{"compound": "AlPSe3S", "space_group": "P1", "method": "r2SCAN and r2SCAN+rVV10", "remark": "signs depend on the cell's orientation", "electro-optic tensor element r52 [pm/V]": -4.51, "electro-optic tensor element r41 [pm/V]": -4.34, "electro-optic tensor element r63 [pm/V]": -3.98, "electro-optic tensor element r51 [pm/V]": 1.98, "electro-optic tensor element r11 [pm/V]": 1.55, "electro-optic tensor element r22 [pm/V]": 1.47}
{"compound": "monoclinic Zr3Ni2Pd2Sb4", "space_group": "Pm", "system": "free carriers (electrons)", "method": "r2SCAN + spin-orbit coupling", "remark": "The undoped crystal's own electrons and holes change the coefficient by 10 μV/K or more up to 10²¹ per cm³ at 300 K, up to 10²¹ at 600 K and up to 10²¹ at 900 K, and the second set's often at heavier doping and lower temperature too. Those values hang on the overlap, and on giving electrons and holes the same relaxation time. HSE06 gives these bands no gap", "Seebeck coefficient S at T = 900 K and doping concentration 1e+18 cm⁻³ [μV/K]": -34, "Seebeck coefficient S at T = 900 K and doping concentration 1e+19 cm⁻³ [μV/K]": -34, "Seebeck coefficient S at T = 900 K and doping concentration 1e+20 cm⁻³ [μV/K]": -35, "Seebeck coefficient S at T = 900 K and doping concentration 1e+21 cm⁻³ [μV/K]": -39}